ZrNCl, free-standing 2D crystal; PBEsol; ionization potential: 6.45 eV